Calculated properties

PBE0 gives As replacing Se (AsSe) (site 2 of 2) in Se<sub>2</sub>S [P2<sub>1</sub>, monoclinic] (site fraction 1/24) a calculated energy separation between the highest filled and lowest empty states of 1.934 eV, a net μ<sub>spin</sub> per cell of 1 μB and a largest local magnetic moment (spin contribution) of 0.355 μB.
DFT-HSE06 gives B substituting for Te (3-fold site) in Mo3Te4 [R-3] (1 in 16) a calculated energy separation between the highest filled and lowest empty states of 0.000 eV.
DFT-HSE06 predicts that neutral As on the Al site (AsAl) (site 2 of 2) in ordered In<sub>0.75</sub>Al<sub>0.25</sub>As [Pm, monoclinic] (supercell of 32 atoms) has a calculated energy separation between the highest filled and lowest empty states of 0.000 eV.
AM05 gives P substituting for N (site 4 of 4) in YScN2 [Cmmm] (1 in 24) a calculated energy separation between the highest filled and lowest empty states of 0.000 eV.
OFR2 gives SrRuOsO6 [P312] (remark: doubtful: the run may have ended in a false, metastable or unconverged electronic or spin state) a calculated energy separation between the highest filled and lowest empty states of 0.108 eV.
DFT-HSE06 gives Rh replacing Sn (RhSn) in Ruddlesden-Popper barium orthostannate (site fraction 1/5) a calculated energy separation between the highest filled and lowest empty states of 1.832 eV, a net μ<sub>spin</sub> per cell of 1 μB and a largest local magnetic moment (spin contribution) of 0.692 μB.
DFT-HSE06 predicts that neutral As on the In site (AsIn) (site 4 of 6) in In<sub>6</sub>P<sub>3</sub>AsSb<sub>2</sub> [Pm, monoclinic] (supercell of 24 atoms) has a calculated energy separation between the highest filled and lowest empty states of 0.000 eV.
PBE0 gives a neutral missing Hf atom (VHf) (site 1 of 3) in ordered Hf<sub>0.75</sub>Ti<sub>0.25</sub>S<sub>0.5</sub>Se<sub>1.5</sub> [P3m1, trigonal] (supercell of 48 atoms) (remark: doubtful: the moment doesn't fit the electron count, so bands are partly filled on this k-mesh) a calculated energy separation between the highest filled and lowest empty states of 0.000 eV, a net μ<sub>spin</sub> per cell of 1 μB and a largest local magnetic moment (spin contribution) of 0.295 μB.
DFT-r2SCAN predicts that N replacing O (NO) (site 4 of 7) in Na<sub>2</sub>ZrGe<sub>2</sub>O<sub>7</sub> [P-1, triclinic] (site fraction 1/14) has a calculated energy separation between the highest filled and lowest empty states of 1.749 eV.
HSE06+D3(BJ) gives CuSO3 [C2/m] a calculated energy separation between the highest filled and lowest empty states of 2.744 eV and a largest local magnetic moment (spin contribution) of 0.728 μB.
DFT-PBEsol gives H replacing O (H<sub>O</sub>) (5-fold site) in palmierite-type barium orthovanadate (site fraction 1/16) a calculated energy separation between the highest filled and lowest empty states of 0.196 eV.
DFT-r2SCAN predicts that Pb6SbSnS8 [P1] (close pair) has a calculated energy separation between the highest filled and lowest empty states of 0.000 eV.